Computed values

Ba3Lu4O9 (R32); r²SCAN; elastic constant (C11) 210 GPa; elastic constant (C12) 85.5 GPa; elastic constant (C13) 58.5 GPa; elastic constant (C33) 235 GPa; elastic constant (C44) 45.3 GPa; elastic constant (C14) -6.5 GPa
Hg3AsS4Cl (#186); r²SCAN; elastic constant (C11) 75.8 GPa; elastic constant (C12) 32.1 GPa; elastic constant (C13) 16.6 GPa; elastic constant (C33) 22.9 GPa; elastic constant (C44) 10.2 GPa